Computed values

zircon (ZrSiO$_4$), oxygen–silicon divacancy (V$_{\mathrm{O}}$–V$_{\mathrm{Si}}$), charge -3, spin 1/2, about Cs symmetry, nucleus: Si with 4 O at 1.63 to 1.64 Å, 2.93 Å from the atom with the most spin
functional: PBEsol on HSE06 geometries
site spin magnetisation (Voronoi-cell integration): 0.007 electrons